DFT results

F6SrZn2 (P-31m), -2% strain applied along the [1-100] axis / hybrid DFT (HSE06) / calculated smallest valence-to-conduction band gap at the same k-point: 7.336 eV
BrCaNSr (P63mc), lattice parameters set to SrCaNI values / evGW0@r2SCAN / calculated smallest valence-to-conduction band gap at the same k-point: 3.109 eV